{"compound": "low-density a-InGaZnO₄ model with ρ = 5.53 g·cm⁻³", "system": "O atom (bonded to 2 In and 1 Ga; 2.75 Å from the defect) at interstitial H (charge +1; as a hydroxyl; nearest metals Zn at 2.4 Å, In at 2.6 Å, In at 2.7 Å, Ga at 2.9 Å and In at 3.4 Å)", "method": "r2SCAN", "remark": "not checked against measurements; a learned potential made the glass; includes a lasting rearrangement of the glass; without the cell's charged background, about 0.2 eV higher per unit of positive charge; with the core hole its sign may differ", "initial-state contribution to the O 1s binding energy shift from the average over O atoms in the defect-free film [eV]": 0.28, "defect-induced initial-state shift in the O 1s binding energy of the same atom [eV]": 0.01}
{"compound": "amorphous In-Ga oxide (In:Ga = 2:1)", "system": "O atom (bonded to 2 In and 1 Ga; 2.73 Å from the defect) at an O vacancy holding one H (charge +1; as H on metal; the missing O was bonded to 1 In and 2 Ga; nearest metals Ga at 2.1 Å, Ga at 2.5 Å, In at 3.1 Å, Ga at 3.2 Å and Ga at 3.6 Å)", "method": "r2SCAN", "remark": "not checked against measurements; a learned potential made the glass; without the cell's charged background, about 0.2 eV higher per unit of positive charge; with the core hole its sign may differ", "initial-state contribution to the O 1s binding energy shift from the average over O atoms in the defect-free film [eV]": 0.03, "defect-induced initial-state shift in the O 1s binding energy of the same atom [eV]": 0.11}
{"compound": "a-InGaZnO (In:Ga:Zn = 3:1:1)", "system": "O atom (bonded to 4 In; 3.00 Å from the defect) at an O vacancy holding two H (charge 0; as two H on metals; the missing O was bonded to 2 In and 2 Zn; nearest metals Zn at 1.9 Å, In at 2.2 Å, Zn at 2.5 Å, In at 2.5 Å and Zn at 3.0 Å)", "method": "r2SCAN", "remark": "not checked against measurements; a learned potential made the glass; with the core hole its sign may differ", "initial-state contribution to the O 1s binding energy shift from the average over O atoms in the defect-free film [eV]": 0.36, "defect-induced initial-state shift in the O 1s binding energy of the same atom [eV]": 0.09}
{"compound": "non-crystalline In-Zn oxide of metal composition In:Zn = 1:1", "system": "O atom (bonded to 3 In and 1 Zn; to 4 In without the defect; 1.55 Å from the defect) at an O vacancy (charge +2; the missing O was bonded to 3 In and 1 Zn; nearest metals Zn at 2.1 Å, In at 2.2 Å, In at 2.5 Å, In at 2.7 Å and Zn at 3.4 Å)", "method": "r2SCAN", "remark": "not checked against measurements; a learned potential made the glass; without the cell's charged background, about 0.2 eV higher per unit of positive charge; with the core hole its sign may differ", "initial-state contribution to the O 1s binding energy shift from the average over O atoms in the defect-free film [eV]": 0.28, "defect-induced initial-state shift in the O 1s binding energy of the same atom [eV]": 0.12}
{"compound": "amorphous In-Ga-Zn oxide (In:Ga:Zn = 2:1:3)", "system": "O atom (bonded to 1 In and 3 Zn; 3.36 Å from the defect) at an O vacancy (charge +2; the missing O was bonded to 1 In and 2 Zn; nearest metals Zn at 2.2 Å, Zn at 2.3 Å, In at 2.4 Å, Zn at 3.1 Å and In at 3.1 Å)", "method": "r2SCAN", "remark": "not checked against measurements; a learned potential made the glass; without the cell's charged background, about 0.2 eV higher per unit of positive charge; with the core hole its sign may differ", "initial-state contribution to the O 1s binding energy shift from the average over O atoms in the defect-free film [eV]": 0.11, "defect-induced initial-state shift in the O 1s binding energy of the same atom [eV]": 0.13}
{"compound": "a-InGaZnO (In:Ga:Zn = 3:1:2)", "system": "O atom (bonded to 1 In and 3 Zn; 3.57 Å from the defect) at interstitial H (charge -1; as H on metal; nearest metals Zn at 1.8 Å, In at 1.8 Å, Ga at 2.3 Å, Zn at 2.6 Å and In at 3.5 Å)", "method": "r2SCAN", "remark": "not checked against measurements; a learned potential made the glass; usually not the lowest form at this charge; without the cell's charged background, about 0.2 eV higher per unit of positive charge; with the core hole its sign may differ", "initial-state contribution to the O 1s binding energy shift from the average over O atoms in the defect-free film [eV]": 0.15, "defect-induced initial-state shift in the O 1s binding energy of the same atom [eV]": -0.07}
{"compound": "amorphous Ga2O3", "system": "O atom (bonded to 3 Ga; 3.69 Å from the defect) at an O vacancy (charge 0; the missing O was bonded to 3 Ga; nearest metals Ga at 1.6 Å, Ga at 1.6 Å, Ga at 3.0 Å, Ga at 3.1 Å and Ga at 3.8 Å)", "method": "r2SCAN", "remark": "not checked against measurements; a learned potential made the glass; with the core hole its sign may differ", "initial-state contribution to the O 1s binding energy shift from the average over O atoms in the defect-free film [eV]": -0.29, "defect-induced initial-state shift in the O 1s binding energy of the same atom [eV]": -0.09}
{"compound": "amorphous In-Ga-Zn oxide (In:Ga:Zn = 2:1:1)", "system": "O atom (bonded to 3 In and 1 Zn; 3.12 Å from the defect) at an O vacancy holding one H (charge -1; as H on metal; the missing O was bonded to 3 In and 1 Zn; nearest metals Zn at 1.9 Å, In at 2.2 Å, In at 2.2 Å, In at 2.8 Å and Zn at 3.5 Å)", "method": "r2SCAN", "remark": "not checked against measurements; a learned potential made the glass; it may ionize in a larger cell; metals trap two of the electrons, and in HSE06 such forms are almost never as stable as charge +1; without the cell's charged background, about 0.2 eV higher per unit of positive charge; with the core hole its sign may differ", "initial-state contribution to the O 1s binding energy shift from the average over O atoms in the defect-free film [eV]": 0.08, "defect-induced initial-state shift in the O 1s binding energy of the same atom [eV]": 0.13}
{"compound": "non-crystalline Ga-Zn oxide of metal composition Ga:Zn = 1:1", "system": "O atom (bonded to 1 Ga and 3 Zn; 2.62 Å from the defect) at interstitial H (charge +1; as a hydroxyl; nearest metals Ga at 2.2 Å, Zn at 2.4 Å, Zn at 2.5 Å, Zn at 2.6 Å and Ga at 2.7 Å)", "method": "r2SCAN", "remark": "not checked against measurements; a learned potential made the glass; without the cell's charged background, about 0.2 eV higher per unit of positive charge; with the core hole its sign may differ", "initial-state contribution to the O 1s binding energy shift from the average over O atoms in the defect-free film [eV]": -0.05, "defect-induced initial-state shift in the O 1s binding energy of the same atom [eV]": 0.22}
{"compound": "non-crystalline In-Zn oxide of metal composition In:Zn = 2:1", "system": "O atom (bonded to 2 In and 2 Zn; 3.09 Å from the defect) at interstitial H (charge +1; as a hydroxyl; nearest metals In at 2.6 Å, In at 2.6 Å, Zn at 2.7 Å, Zn at 2.8 Å and Zn at 3.0 Å)", "method": "r2SCAN", "remark": "not checked against measurements; a learned potential made the glass; includes a lasting rearrangement of the glass; without the cell's charged background, about 0.2 eV higher per unit of positive charge; with the core hole its sign may differ", "initial-state contribution to the O 1s binding energy shift from the average over O atoms in the defect-free film [eV]": -0.14, "defect-induced initial-state shift in the O 1s binding energy of the same atom [eV]": -0.11}
{"compound": "amorphous In-Ga-Zn oxide (In:Ga:Zn = 4:1:1)", "system": "O atom (bonded to 3 In and 1 Zn; 3.35 Å from the defect) at an O vacancy holding one H (charge +1; as H on metal; the missing O was bonded to 1 In and 2 Ga; nearest metals Ga at 1.8 Å, In at 2.3 Å, Ga at 2.7 Å, In at 3.6 Å and In at 3.6 Å)", "method": "r2SCAN", "remark": "not checked against measurements; a learned potential made the glass; without the cell's charged background, about 0.2 eV higher per unit of positive charge; with the core hole its sign may differ", "initial-state contribution to the O 1s binding energy shift from the average over O atoms in the defect-free film [eV]": 0.84, "defect-induced initial-state shift in the O 1s binding energy of the same atom [eV]": -0.07}
{"compound": "amorphous In-Ga-Zn oxide (In:Ga:Zn = 1:1:4)", "system": "O atom (neighbours Zn at 1.90 Å (which has 4 O), Zn at 1.90 Å (4 O), In at 2.10 Å (5 O)), defect-free, quenched sample 1", "method": "r2SCAN", "remark": "not checked against measurements; a learned potential made the glass", "initial-state contribution to the O 1s binding energy shift from the average over O atoms in the defect-free film [eV]": -0.57}
{"compound": "a-InGaZnO (In:Ga:Zn = 1:3:6)", "system": "O atom (bonded to 4 Zn; 3.78 Å from the defect) at interstitial H (charge +1; as a hydroxyl; nearest metals Zn at 2.4 Å, Zn at 2.5 Å, Zn at 2.7 Å, Ga at 2.9 Å and In at 2.9 Å)", "method": "r2SCAN", "remark": "not checked against measurements; a learned potential made the glass; without the cell's charged background, about 0.2 eV higher per unit of positive charge; with the core hole its sign may differ", "initial-state contribution to the O 1s binding energy shift from the average over O atoms in the defect-free film [eV]": 0.07, "defect-induced initial-state shift in the O 1s binding energy of the same atom [eV]": 0.10}
{"compound": "a-InGaZnO (In:Ga:Zn = 4:2:3)", "system": "O atom (bonded to 2 In and 2 Zn; 3.89 Å from the defect) at interstitial H (charge -1; as H on metal; nearest metals In at 2.0 Å, In at 2.0 Å, In at 2.3 Å, Zn at 3.0 Å and Zn at 3.0 Å)", "method": "r2SCAN", "remark": "not checked against measurements; a learned potential made the glass; usually not the lowest form at this charge; includes a lasting rearrangement of the glass; without the cell's charged background, about 0.2 eV higher per unit of positive charge; with the core hole its sign may differ", "initial-state contribution to the O 1s binding energy shift from the average over O atoms in the defect-free film [eV]": -0.24, "defect-induced initial-state shift in the O 1s binding energy of the same atom [eV]": -0.91}
{"compound": "a-InGaZnO (In:Ga:Zn = 2:2:1)", "system": "O atom (bonded to 3 In and 1 Zn; to 3 In without the defect; 3.78 Å from the defect) at interstitial H (charge -1; as H on metal; nearest metals Zn at 1.6 Å, In at 2.1 Å, Ga at 2.7 Å, In at 2.8 Å and In at 3.3 Å)", "method": "r2SCAN", "remark": "not checked against measurements; a learned potential made the glass; usually not the lowest form at this charge; includes a lasting rearrangement of the glass; without the cell's charged background, about 0.2 eV higher per unit of positive charge; with the core hole its sign may differ", "initial-state contribution to the O 1s binding energy shift from the average over O atoms in the defect-free film [eV]": -0.24, "defect-induced initial-state shift in the O 1s binding energy of the same atom [eV]": -0.19}
{"compound": "a-InGaZnO (In:Ga:Zn = 5:1:6)", "system": "O atom (bonded to 3 In and 1 Zn; to 3 In without the defect; 3.20 Å from the defect) at interstitial H (charge -1; as a hydroxyl; nearest metals Zn at 2.4 Å, Zn at 2.5 Å, In at 2.5 Å, Zn at 2.5 Å and In at 2.9 Å)", "method": "r2SCAN", "remark": "not checked against measurements; a learned potential made the glass; metals trap two of the electrons, and in HSE06 such forms are almost never as stable as charge +1; includes a lasting rearrangement of the glass; without the cell's charged background, about 0.2 eV higher per unit of positive charge; with the core hole its sign may differ", "initial-state contribution to the O 1s binding energy shift from the average over O atoms in the defect-free film [eV]": -0.55, "defect-induced initial-state shift in the O 1s binding energy of the same atom [eV]": -0.18}
{"compound": "a-InGaZnO (In:Ga:Zn = 1:4:1)", "system": "O atom (bonded to 1 In and 2 Ga; 3.53 Å from the defect) at an O vacancy (charge +2; the missing O was bonded to 1 In and 2 Ga; nearest metals Ga at 1.7 Å, Ga at 2.1 Å, In at 2.8 Å, Zn at 3.0 Å and Ga at 3.4 Å)", "method": "r2SCAN", "remark": "not checked against measurements; a learned potential made the glass; without the cell's charged background, about 0.2 eV higher per unit of positive charge; with the core hole its sign may differ", "initial-state contribution to the O 1s binding energy shift from the average over O atoms in the defect-free film [eV]": -0.26, "defect-induced initial-state shift in the O 1s binding energy of the same atom [eV]": 0.28}
{"compound": "non-crystalline In-Zn oxide of metal composition In:Zn = 1:3", "system": "O atom (bonded to 1 In and 3 Zn; 2.82 Å from the defect) at an O vacancy (charge 0; the missing O was bonded to 2 In and 2 Zn; nearest metals In at 1.7 Å, Zn at 2.3 Å, In at 2.5 Å, Zn at 2.6 Å and Zn at 3.1 Å)", "method": "r2SCAN", "remark": "not checked against measurements; a learned potential made the glass; it may ionize in a larger cell; includes a lasting rearrangement of the glass; with the core hole its sign may differ", "initial-state contribution to the O 1s binding energy shift from the average over O atoms in the defect-free film [eV]": -0.01, "defect-induced initial-state shift in the O 1s binding energy of the same atom [eV]": -0.18}